Computed values

gaseous TeCl(OSiMe3), name: chloro(trimethylsiloxo)tellurium by B2GP-PLYP-D3(BJ)//ωB97X-D3(BJ) (remark: not checked against measurements) → vertical IP 8.18 eV, adiabatic ionization energy 7.89 eV, electron affinity at the fixed neutral geometry 0.40 eV, electron affinity E(optimized neutral) − E(optimized anion) 2.16 eV, anion vertical electron detachment energy (VEDE) 3.39 eV
bulk crystalline HfF₄ (C2/c), etch reaction HfF4(s) + 3 Htfac(g) → HfF(tfac)3(g) + 3 HF(g) (tfac = trifluoroacetylacetonate) by r2SCAN+rVV10 → ΔE_overall per atom removed 2.25 eV
hydroxyl-terminated hexagonal La₂O₃(0001) with a surface OH density of 10.0 nm⁻², surface O atom (bonded to H and 3 La; donating an H bond to O; 0.1 Å below the adsorbate-free surface's top heavy atom) beside the adsorbed product of the step O-H* + O-Hf(C5H5)(NMe2)2* → (O)2Hf(C5H5)(NMe2)* + HNMe2 (earlier: HfCp(NMe2)3 binds at O-H and loses NMe2 as HNMe2), surface coverage 0.83 nm⁻² by r2SCAN ΔSCF on r2SCAN+rVV10 geometries (remark: its lab check passed, but had no case like this; one of several forms of this termination; the surface is metastable, as it has a lower form; the substrate's O line converged slowly; the product may have lower forms; a little less sure, as it converged slowly) → EB(O 1s) − EB(substrate O 1s) 1.88 eV, final-state (screening) contribution to the O 1s binding energy shift from the substrate line 1.25 eV
TiSi2 (Fddd), Cr on Si's site, rich limits set by the pure elements or spontaneous vacancies, ignoring other compounds by DFT-r2SCAN (remark: not checked against measurements) → solution energy of Cr under Ti-rich conditions, relative to bulk Cr 1.02 eV, solution energy of Cr under Si-rich conditions, relative to bulk Cr 1.81 eV
amorphous GaZnO_x (Ga/Zn = 1/2), Zn atom (with a share of the trapped electrons; neighbours O at 1.96, 2.00 and 2.17 Å; nearest metal Ga at 2.47 Å; 1.97 Å from the defect) at an O vacancy (charge 0; the missing O was bonded to 1 Ga and 3 Zn; nearest metals Ga at 1.4 Å, Zn at 2.0 Å, Zn at 2.4 Å, Zn at 2.5 Å and Ga at 3.4 Å) by LAK ΔSCF on r2SCAN geometries (remark: not checked against measurements; a learned potential made the glass; includes a lasting rearrangement of the glass) → Zn 2p core-level binding energy shift relative to the Zn average in the defect-free film -0.22 eV
amorphous Al₂O₃ with a surface OH density of 7.2 nm⁻², C atom (bonded to 3 H and C; one of 4 alike) of intact adsorbed Hf(OEt)4, surface coverage 0.45 nm⁻² by HSE06 ΔSCF on r2SCAN+rVV10 geometries (remark: its lab check passed, but had no case like this; one small patch, and a learned potential made the glass; the surface is metastable, as it has a lower form; a bond of the surface opens) → C 1s core-level binding energy (CLBE, from the surface's pre-adsorption vacuum level, aligned to one measured peak) 289.72 eV
CH3 adsorbed on Si-terminated tetragonal WSi2(112) precovered with 4.8 CH per nm², 1.24 nm² cell by RPBE//rev-vdW-DF2 (remark: the same calculation in rev-vdW-DF2 missed its lab check on clean surfaces; the surface itself rearranges) → adsorption energy E_ads (negative = bound) -2.56 eV, E_ads − E_ads(clean surface), positive if weaker -0.02 eV
MgO, nickel replacing magnesium, charge +1, spin 1/2, about D4h symmetry, nucleus: Ni with 6 O at 1.94 to 2.13 Å, part of the defect and with the most spin by DFT-HSE06 (remark: transition-metal guests' couplings missed their lab check; much of the isotropic part may be the PAW potential's error; the orbital term is left out, and may be large) → Fermi contact term for ⁶¹Ni 49.4 MHz
CaF₂ (Fm3̄m, No. 225), complex formed by the fluorine self-interstitial and the fluorine self-interstitial, most stable configuration of each charge state by DFT-HSE06 (remark: the supercell may bias an open shell's anisotropy; not checked against measurements) → ΔEf (q = 0) at a hydrostatic volume change ΔV/V0 = -1.5% 134 meV, ΔEf (q = 0) at a hydrostatic volume change ΔV/V0 = +1.5% -131 meV, E_f(ε) − E_f(0) for charge state q = 0, biaxial strain ε = -2% in the (001) plane, most favorable orientation 209 meV, E_f(ε) − E_f(0) for charge state q = 0, biaxial strain ε = +2% in the (001) plane, most favorable orientation -288 meV, ΔE_form (-1% strain, uniaxial stress ∥ [110], q = 0, most stable orientation) 15 meV, ΔE_form (+1% strain, uniaxial stress ∥ [110], q = 0, most stable orientation) -56 meV
SrTiO₃ in the perovskite structure with 6 Ba and 6 Hf substituting for Sr and Ti, respectively, per 8 f.u., SG Cm, 1 SQS cell, unstressed by r2SCAN+rVV10 (remark: not checked against measurements) → normalized projection of the VBM onto O atoms 0.99, normalised weight w_Ti at the conduction band edge 0.74, normalised weight w_Hf at the conduction band edge 0.14, normalised weight w_O at the conduction band edge 0.10
Ge–O bond-breaking reaction in aqueous HF₂⁻ etching of SiGe oxide, modeled by the Ge(OH)F₂-OSiH₃ cluster, associative attack at 1 molar etchant, with 3 more water molecules included explicitly by LC-ωPBE-D3(BJ)/SMD//B3LYP-D4 (remark: this method missed its lab check) → Gibbs free energy of the product complex relative to the separated reactants at 25 °C -40.1 kJ/mol
*TiI₄ + *SiCl₃ → *TiI₃ + *SiCl₃I on the mixed Si/Ti-terminated Ti₅Si₃(0001) surface by rev-vdW-DF2 (remark: the program warned about an electronic state; the barrier may be too low, as DFT didn't follow the whole path) → titanium-iodine distance in the activated complex (bond being broken) 3.81 angstrom, I-Si bond length in the transition state (forming bond) 2.65 angstrom, ν‡ (magnitude of the imaginary frequency, fixed slab) 30 cm⁻¹, total net Bader charge of the adsorbed species in the TS geometry -1.66 e, ZPE(TS) − ZPE(reactant state) -0.02 eV
hydroxylated, reconstructed tetragonal SrTiO₃(001) with a SrO termination, twofold Sr-bridging OH and lattice OH, after adsorbing 0.8 HCl per nm², lateral cell area of 1.21 nm² by r2SCAN+rVV10 (remark: a rebuilt layer, which a real surface needn't reach) → HOMO level of the slab's upper half relative to vacuum -5.46 eV, LUMO level of the upper half of the slab relative to vacuum -2.84 eV
β-Ga2O3 (C2/m), Si on Ga's site next to interstitial O, charge -1, at a 4-fold site of Ga, C1 symmetry, local vibrational mode: the 3rd highest of 3 by DFT-r2SCAN (remark: its lab check passed, but had no case like this; the structure may be metastable in r2SCAN; may lie within the host's longitudinal optical band) → ²⁸Si→³⁰Si isotope shift of the harmonic frequency for the defect's Si atom -2.4 cm⁻¹, change in harmonic vibrational frequency upon ¹⁸O labeling of the ¹⁶O atom of the defect -3.9 cm⁻¹
Al(Me-amd)I2 adsorbed on Al-terminated θ-CuAl2(001), Me-amd: N,N'-dimethylacetamidinate by optB88-vdW//rev-vdW-DF2 (remark: the same calculation in rev-vdW-DF2 missed its lab check on binding energies) → Gibbs free energy change on adsorption (harmonic) at 300 °C and 10 Pa -0.07 eV, Gibbs free energy change on adsorption (harmonic) at 400 °C and 10 Pa 0.29 eV
the reaction Ir(C2H4)2(Cp)* → Ir(C2H4)(Cp)* + C2H4* on Ir(111) precovered with 5.0 O per nm², 1.61 nm² cell by harmonic transition-state theory on rev-vdW-DF2 (remark: this method missed its lab check on clean surfaces' barriers; any barrier to entering the layer is left out; may be too fast, as any rise to the separated fragments isn't counted) → log10 γ (reaction probability per gas-phase collision with the surface, no blocking by the layer, 300 °C) -5.3
a free-standing (001) film of 6 cation layers cut from monoclinic (P21/c) Hf0.5Zr0.5O2, Hf and Zr in alternate planes, 2×1 cell, bare, doped with 2 Nd for Hf and 1 O vacancy per 53 Å² cell, dopants in the middle layers by PBEsol on r2SCAN+rVV10 geometries (remark: not checked against measurements; its sign can depend on which middle layer the dopants took) → change in the vacuum-level step ΔE_vac due to doping (high-E_vac minus low-E_vac surface, labeled before doping) -0.24 eV
an O vacancy near the interface of orthorhombic Hf0.5Zr0.5O2(100) on amorphous Al2O3, 2.1 Å into the orthorhombic Hf0.5Zr0.5O2 from interface 2, at a site bonded to 1 Hf + 2 Zr by DFT-r2SCAN (remark: one site in one model; shallow levels aren't counted) → stable charge state with the Fermi level at the VBM of orthorhombic Hf₀.₅Zr₀.₅O₂ 2 e, lowest-energy charge state with the Fermi level at the conduction-band minimum of orthorhombic Hf₀.₅Zr₀.₅O₂ -2 e
β-Si₃N₄(0001) (NH₂: 6.0 nm⁻², NH: 6.0 nm⁻²), band of the scissor of NH2 bonded to Si (one mode per cell) at the reacting site after the step N-HfCl2(NH2)* + NH3 → N-HfCl(NH2)2* + HCl (earlier: HfCl4 binds at N-H and loses Cl as HCl, then NH3 replaces the grafted group's Cl with NH2, releasing HCl), lateral cell size 1.5 nm² by DFT-PBEsol (remark: not checked against measurements; the product may have lower forms; rough, from few k-points) → infrared band strength per cell, summed over the two in-plane axes 17 km/mol
aqueous cleavage of the Hf-O bond of Hf(OH)3-OAl(OH)2(H2O) (a cluster model of doped or mixed HfO2) by water, neat H₂O, hydrolytic route, 3 added explicit H₂O by r2SCAN-D4/SMD//B3LYP-D4 (remark: this method missed its lab check; the metal has fewer neighbors than in many solids, so may react far more easily than its film; the metal may hold too few waters; ωB97M-V's barriers on metals are below measured ones; forms with a further bridge, which can be much lower, were left out) → Gibbs free energy of activation ΔG‡ at 25 °C for the greatest climb from the reactants or any previously reached minimum 50.5 kJ/mol, lg(k/s⁻¹) per bond from Eyring theory in pure H2O at 25 °C 4.0
amorphous InGaO_x (In/Ga = 3/1), O atom (bonded to 3 In and 1 Ga at 1.94 to 2.22 Å), quenched structure 5, no defects by LAK on r2SCAN geometries (remark: such values missed their lab check; a learned potential made the glass) → ¹⁷O quadrupolar coupling constant C_Q -1.53 MHz
NH₂ adsorbate on the Ru(101̄5) slab with a pre-existing adlayer of 1.8 Cp rings/nm², simulation cell of 1.69 nm² in the surface plane by rev-vdW-DF2 → adsorbate net charge from Bader charge analysis -0.36 e, work function change upon adsorption, ΔΦ -0.19 eV, highest harmonic wavenumber of the adsorbate 3438 cm⁻¹
clean rutile SnO₂(110), ordered monolayer of the carboxylic acid C3H6O2 (R-COOH → RCOO* + H*, R = ethyl, H* on a surface anion) by rev-vdW-DF2 (remark: not checked against measurements; sensitive to the slab's thickness; a small difference, which magnifies errors) → incremental reaction energy per added molecule (2.33 → 3.11 nm⁻², negative if exothermic) -1.9 eV
Ho-doped monoclinic HfO₂ (P21/c) with Ho on 12.5% of cation sites and charge-compensating vacancies on 3.12% of O sites, zero external stress, random alloy modelled by one Hf₂₈Ho₄O₆₂ SQS by r2SCAN+rVV10 → average dynamical charge of Ho, Born (transverse) 3.89 e, average dynamical charge of Hf, Born (transverse) 5.07 e, average dynamical charge of O, Born (transverse) -2.54 e
(111)-oriented silicon in which every top surface atom carries one H atom, etch step (*Si)GeF3 → *SiF + GeF2(g) (GeF2 leaving), periodic slab with a lateral area of 1.15 nm² by r2SCAN+rVV10 → zero-point correction to the activation barrier -0.04 eV, ΔZPE of reaction to the separated products -0.04 eV
Ba-doped monoclinic ZrO₂ (P21/c) with Ba on 6.25% of cation sites and charge-compensating vacancies on 3.12% of O sites, epitaxially strained to the (001) plane of the polar phase at +2% biaxial strain, in its own lowest-energy orientation, single Zr₃₀Ba₂O₆₂ SQS by HSE06 on r2SCAN+rVV10 geometries (remark: not checked against measurements) → HOMO offset relative to the polar Pca2_1 film, with levels aligned at the anions 0.06 eV, conduction band minimum relative to that of the polar Pca21 film (aligned at the anions) 0.17 eV
Ti₂N (P4₂/mnm, No. 136), vacancy-mediated iron diffusion, Ti-site species + V_Ti pair, chemical-potential range cut off by elemental precipitation or spontaneous vacancies, stability against other compounds not imposed by RPBE on r2SCAN geometries (remark: the same calculation in r2SCAN missed its lab check; diffusion in real samples may be far faster) → Ea for diffusion, equilibrium cv, Ti-rich 5.27 eV, Ea for diffusion, equilibrium cv, N-rich 3.49 eV
α-cristobalite SiO2(101) with 4.9 single silanols per nm², reaction O-H* + VO(OiPr)3 → O-V(OH)(OiPr)3* (addition across a double bond), 1.63 nm² cell by HSE06-D3(BJ)//r2SCAN+rVV10 (remark: not checked against measurements) → adsorption energy before reaction (negative if bound) -1.40 eV, reaction energy from separated reactants to product -0.56 eV, energy change from the separated reactants to the product, at the best site located -0.92 eV
gaseous MnCpBr by ωB97M-V//ωB97X-D3(BJ) → ground-state multiplicity 6
clean 4H-SiC(112̄0) surface, C atom (bonded to 3 H and N; the higher in binding energy of 2 such) of intact adsorbed SiMe3(NMe2), surface coverage 0.93 nm⁻² by PBEsol ΔSCF on r2SCAN+rVV10 geometries (remark: its lab check passed, but had no case like this; at best metastable, as a reacted form is lower) → C 1s core-level binding energy (CLBE, from the surface's pre-adsorption vacuum level, aligned to one measured peak) 291.22 eV, EB(C 1s) − EB(substrate C 1s) 3.12 eV
aqueous cleavage of the Si-O bond of Si(OH)3-OC(O)CH3 (a cluster model of deposited SiO2) by acid hydrolysis with H3O⁺, associative attack at 1 molar etchant, with 3 more water molecules included explicitly by LC-ωPBE-D3(BJ)/SMD//B3LYP-D4 (remark: this method missed its lab check; probably too high, as the hydronium must stay beside the bond) → G_rel of the reactant complex (RC) at 25 °C, with the infinitely separated reactants set to zero 27.7 kJ/mol, Gibbs free energy change at 25 °C from the separated reactants to transition state 1 (Si-O bond-forming step) 65.6 kJ/mol, G_rel of the intermediate (adduct, 25 °C, separated reactants as reference) 50.0 kJ/mol, free energy of the second transition state (Si–O bond breaking and hydrogen transfer) with respect to the isolated reactants at 25 °C 54.6 kJ/mol, Gibbs free energy of the product complex relative to the separated reactants at 25 °C 21.3 kJ/mol
AuAl₂ (Fm3̄m, No. 225), freestanding (110) thin film (t = 0.42 nm), 2 atomic layers thick, [001] transport direction, T = 300 K by PBEsol on rescaled r2SCAN geometries (remark: not checked against measurements) → ballistic conductance per unit width for a Fermi level shift of -0.2 eV 4.08 G₀/nm, ballistic conductance per unit width for a Fermi level shift of -0.1 eV 3.80 G₀/nm, ballistic conductance per unit width for a Fermi level shift of +0.1 eV 3.87 G₀/nm, ballistic conductance per unit width for a Fermi level shift of +0.2 eV 4.26 G₀/nm